Computed values

compound; symmetry; case; theory; remark; result
an N dangling bond (backed by three Ga) with O in place of the N near the interface of HfO2 on GaN(0001); -; 1.2 Å into the GaN from interface 2, the N face, (000-1), of GaN against HfO2; DFT-r2SCAN; "one site in one model; shallow levels aren't counted"; equilibrium defect charge state across the full band gap of GaN 0.00 e
amorphous InGaZnO_x (In/Ga/Zn molar ratio 10/1/1); -; "O atom (bonded to 3 In and 1 Ga; 3.94 Å from the defect) at interstitial H (charge +1; as a hydroxyl; nearest metals Zn at 2.5 Å, In at 2.8 Å, In at 2.9 Å, In at 2.9 Å and In at 3.0 Å)"; DFT-r2SCAN; "such values missed their lab check; a learned potential made the glass; the sign means little, as η is near 1"; "¹⁷O quadrupolar coupling constant C_Q -2.23 MHz; asymmetry parameter η of the electric field gradient tensor 0.90"
wurtzite GaN; -; Fe–Sn defect pair (Fe_Ga–Sn_Ga), charge 0, spin 2, about Cs symmetry, nucleus: Ga with 4 N at 1.92 to 1.96 Å, 3.26 Å from the atom with the most spin, mean of 2 alike; DFT-HSE06; the isotropic part lacks core polarization; "smallest-magnitude principal value of the ⁶⁹Ga hyperfine tensor 3.46 MHz; intermediate-magnitude principal value of the ⁶⁹Ga hyperfine tensor 4.23 MHz; ⁶⁹Ga principal hyperfine coupling constant (largest in magnitude) 5.67 MHz"
chlorine-terminated silicon (111) surface with one Cl on each topmost atom; -; recoil ejection of Cl from the surface, kick 50° from the outward normal at a random open azimuth to the Cl atom, which has 1 Cl-Si bond to the surface and is outermost, 1.15 nm² cell at 0 K; r²SCAN molecular dynamics; this method missed its lab check on differences between elements' cohesive energies; "E_th for recoil ejection 6.02 eV; ratio of threshold recoil energy to frozen-atom removal energy 1.50"
perovskite CaTiO3 with 1 Bi and 1 Li both substituting for Ca per 8 formula units; -; lowest arrangement found, stress-free, space group Pm, pseudocubic axes a ≤ b ≤ c; DFT-PBEsol; "not checked against measurements; the perovskite cell's tilts and polarity may come from its cation order"; "average inter-octahedral bond angle at the shared anions 152.5 °; greatest deviation of any interaxial angle from 90° 1.4 °"
α-cristobalite SiO2(101) with 4.9 single silanols per nm²; -; reaction O-H* + BCl3 + NH3 → O-BCl2* + NH3·HCl (first ligand exchange), 1.63 nm² cell; r²SCAN+rVV10; the saddle covers only a later part of the step; change in the supercell dipole moment along the outward surface normal from the pre-reaction surface to the TS -0.12 e Å
the transition state of the gas-phase protolysis Sn(CH3)4 + CH3SH → Sn(CH3S)(CH3)3 + CH4; -; singlet path; ωB97X-D3(BJ); -; "r(Sn–C) for the bond being broken 2.41 Å; Mayer bond index of the breaking Sn···C bond 0.54; r(H–S) for the bond being broken 1.70 Å; Mayer bond index of the breaking H···S bond 0.46; forming Sn–S bond length 2.83 Å; Mayer bond order (MBO) of the Sn–S bond being formed 0.43"
transition state of the gas-phase protolysis MoHCp(CO)3 + N2H4 → MoH(NH2NH)(CO)3 + CpH; -; singlet path; ωB97X-D3(BJ); -; "forming H–C bond length 1.34 Å; Mayer bond order (MBO) of the H–C bond being formed 0.56"
a Ga dangling bond (backed by two As and one O) near the interface of Al2O3 on cation-terminated In0.5Ga0.5As(001); -; 0.5 Å into the In0.5Ga0.5As from interface 2, the lower cation-terminated (001) face of In0.5Ga0.5As against Al2O3, total charge 0, reaction: Ga-H + NH3 → Ga-NH2 + H2; RPBE; "one path at one site in one model; not checked against measurements"; "forward activation energy 1.29 eV; activation energy for the reverse reaction, E_a,r 1.20 eV; reaction energy 0.09 eV"
beta-Si3N4; P63/m; Bi on Si's site, charge -2, spin 1/2, about Cs symmetry, nucleus: N with 2 Si at 1.66 to 1.67 Å and 1 Bi at 2.39 Å, 2.39 Å from the atom with the most spin, mean of 2 alike; DD-PBE0 on HSE06 geometries; -; "¹⁴N isotropic hyperfine coupling constant 27.1 MHz; ¹⁴N dipolar HFCC A_dip (A∥ = A_iso + 2A_dip) 4.30 MHz; C_Q(¹⁴N) -1.92 MHz; Voronoi spin population of the atom 0.097 electrons"
amorphous oxide of Ga and Zn in the atomic ratio 1:2; -; "O atom (bonded to 1 Ga and 2 Zn; 3.07 Å from the defect) at interstitial H (charge -1; as a hydroxyl; nearest metals Zn at 2.2 Å, Zn at 2.4 Å, Zn at 2.4 Å, Zn at 2.4 Å and Zn at 2.7 Å)"; DFT-r2SCAN; "such values missed their lab check; a learned potential made the glass; metals trap two of the electrons, and in HSE06 such forms are almost never as stable as charge +1; includes a lasting rearrangement of the glass"; "¹⁷O quadrupolar coupling constant C_Q 4.26 MHz; asymmetry parameter η of the electric field gradient tensor 0.53"
CH3CH(CH3)NCHCH(ads) → CH3CH(CH2)NCHCH(ads) + H(ads) on NiSi(010) (Ni/Si termination, b < a < c); -; -; optB88-vdW//rev-vdW-DF2; the same calculation in rev-vdW-DF2 missed its lab check; forward activation barrier from the adsorbed reactant 1.09 eV
a free-standing (100) film of 6 cation layers cut from polar orthorhombic (Pca21) ZrO2; -; polar axis c, 1×2 cell, bare, doped with 2 Sm for Zr and 1 O vacancy per 51 Å² cell, dopants in the second cation layer; one-shot HSE06 on r²SCAN+rVV10 orbitals and geometries; "not checked against measurements; the k-mesh can miss a band edge; 4f levels left out"; "ionisation potential of the dopant-side surface 7.91 eV; VBM depth below the far-side vacuum level 8.34 eV; EA (surface nearest the dopants) 2.91 eV; electron affinity (EA) at the face farther from the dopants 3.35 eV; calculated band-gap energy (counting any surface states) 5.00 eV"
ZrSiO4; I4_1/amd, no. 141; Ag-for-Zr substitution (Ag_Zr); DFT-r2SCAN; this charge state isn't settled; "nearest-neighbour Ag–O distance, charge state +1 2.03 Å; off-center distance of the Ag dopant, charge state +1 0.30 Å; nearest-neighbour Ag–O distance, charge state 0 2.03 Å; off-center distance of the Ag dopant, charge state 0 0.31 Å; nearest-neighbour Ag–O distance, charge state -1 2.13 Å; off-center distance of the Ag dopant, charge state -1 0.28 Å"
the second transition state in the aqueous cleavage of the Ge-O bond of Ge(GeH3)2(OH)-OGeH3 (a cluster model of germanium's native oxide) by H2O2 (keeping its O-O bond); -; "3 further explicit waters, etchant at 1 mol/L, associative path; at this point: H transfer"; ωB97M-V/SMD//B3LYP-D4; -; "Ge–O(leaving group) Wiberg bond index 0.56; IAO atomic charge at the Ge centre 0.89 e; IAO-derived partial atomic charge on the O being displaced -0.94 e"
shorted metal-ferroelectric-metal structure of Pca2_1 Hf0.5Zr0.5O2(001) with Ti-terminated TiN(111) as top and bottom electrodes; -; 8 cation planes thick, ordered alloy, rock-salt TiN strained to fit the film, abrupt single-domain model, polarization counted from cubic fluorite, with 1/2 O removed and 1/2 F added for each outermost cation at its top interface; PBEsol with a finer k-mesh on r²SCAN+rVV10 geometries; not checked against measurements; up-polarity energy with respect to down polarity -0.10 J m⁻²
amorphous oxide of In and Zn in the atomic ratio 1:5; -; "O atom (neighbours Zn at 1.94 Å (which has 4 O), Zn at 1.95 Å (4 O), In at 2.11 Å (5 O); 3.9 Å from the defect) at an O vacancy (charge 0; the missing O was bonded to 1 In and 3 Zn; nearest metals Zn at 1.6 Å, Zn at 2.1 Å, Zn at 2.3 Å, In at 2.6 Å and Zn at 3.3 Å)"; LAK ΔSCF on r²SCAN geometries; "not checked against measurements; a learned potential made the glass"; ΔE_B(O 1s) with respect to the pristine-film O average -0.65 eV
fluorine-assisted abstraction H2O* + F* → HF* + OH* on Ru(0001) precovered with 11.8 F per nm²; -; 1.02 nm² cell; rev-vdW-DF2; "this method missed its lab check on clean surfaces' barriers; an adsorbed state may be short-lived"; E_a,rev (from separately adsorbed products) 0.58 eV
gas-phase dissociation Ge(hmds)2 → Ge(hmds) + hmds; -; hmds: bis(trimethylsilyl)amido; PBE0-D3(BJ)//ωB97X-D3(BJ); not checked against measurements; BDE(0 K) 3.47 eV
F-43m GaSb host with silicon incorporated at 1.56% of the gallium lattice positions (2.7×10²⁰ cm⁻³); -; periodic array of neutral dopants, at the undoped r2SCAN+rVV10 lattice, no spin-orbit coupling; LAK on r²SCAN geometries; not checked against measurements; cell volume times rms matrix element of the dopant potential between conduction states separated by 0.89 Å⁻¹ and lying 0.18 eV from the band edge 140 eV Å³
Ta(110) at a terrace loading of 7.3 F/nm²; -; etch step *TaF3 + *F → TaF4(g) (the Ta is an adatom, and takes F from the terrace), 1.23 nm² cell; rev-vdW-DF2//r²SCAN+rVV10; not checked against measurements; energy barrier of the back reaction from the adsorbed products 0.41 eV
product complex of the gas-phase abstraction NbH3Cp2 + O → NbH2Cp2 + OH; -; triplet; PBE0-D3(BJ)//ωB97X-D3(BJ); not checked against measurements; H(298 K) − ΣH(free reactants, 298 K) -203.3 kJ mol⁻¹
NbN; P-6m2, no. 187; In in solid solution, rich limits set by the pure elements or spontaneous vacancies, ignoring other compounds; optB86b-vdW on r²SCAN geometries; the same calculation in r2SCAN missed its lab check; "activation energy for Nb-vacancy-mediated diffusion at equilibrium under Nb-rich conditions, referenced to the most stable site 6.33 eV; activation energy for N-vacancy-mediated diffusion at equilibrium under Nb-rich conditions, referenced to the most stable site 8.88 eV; activation energy for Nb-vacancy-mediated diffusion at equilibrium under N-rich conditions, referenced to the most stable site 3.66 eV; activation energy for N-vacancy-mediated diffusion at equilibrium under N-rich conditions, referenced to the most stable site 16.89 eV"
4H-SiC; P6_3mc, no. 186; Sc-for-Si substitution paired with a vanadium-for-Si substitution, in its lowest form at each charge; DFT-HSE06; "a charge isn't stable at this strain; not checked against measurements"; ΔE_form (+2% biaxial strain, (001) plane, q = +1, E_F at VBM) -606 meV